DFT results

- low-cristobalite SiO$_2$(101) with single (non-geminal) silanols at an areal density of 4.9 nm⁻², ordered monolayer of the silanetriol C6H7F9O3Si (O-H* + R-Si(OH)3 → O-Si(OH)2R* + H2O, R = 1H,1H,2H,2H-perfluorohexyl), 1-molecule cell, 2.45 molecules/nm²: rev-vdW-DF2 (remark: the silanes aren't cross-linked) number of gauche defects in the tails 0 per cell, average number of bonds formed with the substrate 1 per molecule, Si–O adsorption bond length (Si of the molecule, O of the surface) 1.66 angstrom
- amorphous oxide with a metal composition of In:Ga:Zn = 2:2:1, O atom (bonded to 2 Ga and 1 Zn at 1.84 to 1.92 Å), pristine structure from quench run 1: HSE06 on r²SCAN geometries (remark: such values missed their lab check; a learned potential made the glass) ¹⁷O quadrupolar coupling constant C_Q 5.22 MHz
- β-Si$_3$N$_4$ (0001) with surface densities of 6.0 nm⁻² for NH$_2$ and 6.0 nm⁻² for NH, C atom (in CO; bonded to O, and to N and Si of the surface) of reacted CO (turned into CH2NO (with NH2 from the slab, on Si)), surface coverage 0.67 nm⁻²: r²SCAN on r²SCAN+rVV10 geometries (remark: other products may be lower; less sure, as electrons probably drifted into a level that the hole pulls down) Bader charge on core-ionised C, counting the hole's positive charge 0.06 e, adsorbate's uptake of Bader electrons in response to core ionisation (overstates the charge transfer) 1.08
- monoclinic HfO2 [P2_1/c, no. 14], technetium dopant on a hafnium site, N↑ − N↓ equivalent to 0 μB at q = -3 and 1 μB at q = -4, higher-lying local minimum at q = -3: DFT (r2SCAN) (remark: one charge is never the lowest (negative U); a lower electronic state was found; the host also self-traps holes; from an extrapolated curve; such barriers missed their lab check, and real ones can be far lower) classical hole-capture energy barrier from the crossing of the configuration-coordinate curves, initial charge -4 1.83 eV
- the aqueous equilibrium [Co(H2O)6]³⁺ + C2H2N3⁻ ⇌ [Co(C2H3N3)(OH)(H2O)4]²⁺ + H2O, ligand, in any protonation state: 1,2,4-triazole: DLPNO-CCSD(T)/CBS//B3LYP-D4 plus ωB97M-V/SMD solvation with no outer waters (remark: the same calculation in ωB97M-V/SMD missed its lab check; the method's mean absolute error on like measurements is 9.5 log units) log10 of the stability constant at 25 °C 29.1
- wurtzite Al$_{0.75}$Sc$_{0.25}$N co-doped with Ca (2.08% of cation sites) and Hf (2.08% of cation sites), fully relaxed, one Al$_{34}$Sc$_{12}$HfCaN$_{48}$ SQS, lowest unconstrained polarization switching pathway found for 48 f.u.: r²SCAN+rVV10 (remark: not checked against measurements) energy barrier to polarisation reversal, ΔE$_b$ 74.9 meV per formula unit
- clean (111) surface of copper, reaction Si(nBu)(OH)3 → C4H11O3Si* + H* (by O-H scission; Si(nBu)(OH)3 = butyltrihydroxysilane), in-plane cell area 0.88 nm²: optB88-vdW//r²SCAN+rVV10 (remark: r2SCAN+rVV10 missed its lab check on barriers; crowded by its periodic images) E$_a$ from the adsorbed state 1.03 eV, transition-state energy relative to the separated reactants 0.03 eV
- isolated Mn adatom on W(110): r²SCAN+rVV10 (remark: this method missed its lab check on metal adatoms) energy of adsorption from the free atom (negative for stable adsorption) -3.560 eV
- In,Nb-codoped polar orthorhombic HfO$_2$ (Pca2₁) with 3.12% In and 3.12% Nb on the cation sites, σ = 0, Hf$_{30}$InNbO$_{64}$ SQS (one configuration), homogeneous P reversal through Pbcm, O anions traversing the metal planes: DFT-LDA (remark: the same calculation in r2SCAN+rVV10 missed its lab check; real films switch at far lower fields) intrinsic switching field from the maximum slope of the energy path, forward 19.4 MV/cm, theoretical intrinsic coercivity from the steepest slope of the polarization-reversal path, backward 20.4 MV/cm
- SiCl$_2$F$_2$ adspecies on the Si termination of TaSi$_2$(10$\bar{1}$2): detailed balance with unit sticking on rev-vdW-DF2 (remark: this method missed its lab check on binding energies) log₁₀ of the desorption rate coefficient in s⁻¹ at 200 °C 13.1, log₁₀ of the desorption rate coefficient in s⁻¹ at 300 °C 13.5, log₁₀ of the desorption rate coefficient in s⁻¹ at 400 °C 13.8
- amorphous InGaO_x (In/Ga = 3/1), O atom (bonded to 3 In; 3.44 Å from the defect) at interstitial H (charge +1; as a hydroxyl; nearest metals In at 2.6 Å, In at 2.7 Å, In at 2.8 Å, In at 2.9 Å and In at 3.0 Å): HSE06 on r²SCAN geometries (remark: such values missed their lab check; a learned potential made the glass; includes a lasting rearrangement of the glass) ¹⁷O quadrupolar coupling constant C_Q 3.96 MHz
- the reaction MoO(CH3)Cl3* + H* → MoOCl3* + CH4* on Mo(111): r²SCAN+rVV10//rev-vdW-DF2 (remark: the same calculation in rev-vdW-DF2 missed its lab check; only an estimate, as no saddle converged; a reactant or product has no intact minimum; further bonds break past the saddle) E$_a$ relative to separately adsorbed reactants 0.33 eV
- (212) twin boundary in rutile SnO2: DFT (r2SCAN) shortest distance between two oxygen atoms 2.46 angstrom, minimum O–Sn interatomic distance 1.97 angstrom, shortest distance between two tin atoms 2.95 angstrom
- pyrite-type rhodium ditelluride, r2SCAN-optimized geometry: PBEsol + Boltzmann transport with a constant mean free path (remark: not checked against measurements) relative resistivity change in a transverse magnetic field (orbital effect, averaged over three axes, B times mean free path of 100 T nm) 1.6 %, relative resistivity change in a transverse magnetic field (orbital effect, averaged over three axes, B times mean free path of 1000 T nm) 42 %, three-axis-averaged longitudinal orbital magnetoresistance at Bλ = 100 T·nm 0.94 %, three-axis-averaged longitudinal orbital magnetoresistance at Bλ = 1000 T·nm 26 %
- amorphous HfSiO$_4$ network, reaction Si-O + H2 → Si-H + H-O of one molecule with one Si-O bond, reaction at Si in 4-fold O coordination, cleaving a representative 1.65 Å bond to O that is linked to 1 Si and 2 Hf at 95° and 127° to the cleaved bond: r²SCAN+rVV10 (remark: not checked against measurements; a learned potential made the glass; the search is unsure in glasses with a metal) ΔE(free molecule + empty glass → pre-reaction complex) -0.08 eV
- wurtzite AlN with Be on 4.17% of the cation sites and Si on 4.17% of the cation sites, stress-free, one quasi-random Al44Be2Si2N48 cell: DFT (PBEsol) open-circuit longitudinal sound velocity along the c axis 10.86 km/s
- Lu-substituted wurtzite Al$_{0.75}$Sc$_{0.25}$N (2.08% cation-site substitution), fully relaxed, one Al$_{35}$Sc$_{12}$LuN$_{48}$ SQS, uniform switching through the layered hexagonal (P6_3/mmc) structure: DFT (PBEsol) (remark: not checked against measurements) energy barrier to polarisation reversal, ΔE$_b$ 86.4 meV per formula unit, reaction energy of polarization switching, E$_{final}$ − E$_{initial}$, without dopant rearrangement 6.5 meV per formula unit, P$_s$ = ΔP/2 along the c axis 114.7 μC/cm²
- gaseous SeH(iPr), name: hydrido(isopropyl)selenium: r²SCAN-D4//ωB97X-D3(BJ) (remark: not checked against measurements) adiabatic ionisation potential (AIP) 8.51 eV
- BH$_3$* dissociation into BH$_2$* + H* on the Rh(111) surface at an acac coverage of 1.3 nm⁻², 1.57 nm² cell, acac: acetylacetonate: rev-vdW-DF2 r(B···H) of the scissile bond in the transition structure 2.02 angstrom, imaginary frequency of the transition state (magnitude, rigid slab) 212 cm⁻¹, q$_{ads}$(TS), net Bader charge 0.07 e, ΔE$_{ZPE}$‡ for the forward reaction -0.06 eV
- ion-pair production in the gas phase (e + RuBr(CO)$_3$ → Ru(CO)$_3$⁺ + Br⁻ + e): r²SCAN-D4//ωB97X-D3(BJ) (remark: not checked against measurements) thermochemical threshold at 0 K 7.39 eV
- a-SiO$_2$ film with W(110) top and bottom electrodes and 1.8 × 10¹⁴ extra O atoms/cm²: DFT (PBEsol) (remark: one small model of the interface) Bader electrons gained by the electrode per unit interface area -4.72 per nm²
- gas-phase oxidative addition Ru(chd)(CO)2 + SiH2Cl2 → RuH(SiHCl2)(chd)(CO)2, chd: 1,3-cyclohexadiene: r²SCAN-D4//ωB97X-D3(BJ) (remark: the same calculation in ωB97M-V missed its lab check on transition metals' reaction enthalpies; a species has a lower, rearranged form; the bond is only partly broken in the product) ΔH$_r$(T = 298 K) -122.0 kJ mol⁻¹
- HF on F-passivated α-Al$_2$O$_3$(1$\bar{1}$02) with 8.2 terminal and 8.2 bridging F per nm², molecular adsorption, coverage 0.82 nm⁻²: rev-vdW-DF2//r²SCAN+rVV10 (remark: not checked against measurements; partly dissociated, with a bond stretched by over 18%; the surface is metastable, as it has a lower form; a bond of the surface opens) adsorption energy (negative if bound) -1.29 eV
- the reaction 1.321 TaSi2(s) + TaBr5(g) → 0.4643 Ta5Si3(s) + 5/4 SiBr4(g): optB88-vdW//rev-vdW-DF2 (remark: this method missed its lab check, putting depositions too far uphill) ΔE$_{elec}$ of reaction 0.06 eV, reaction Gibbs energy at 200 °C with all gaseous species at partial pressures of 1 bar -0.07 eV, reaction Gibbs energy at 300 °C with all gaseous species at partial pressures of 1 bar -0.09 eV, reaction Gibbs energy at 400 °C with all gaseous species at partial pressures of 1 bar -0.11 eV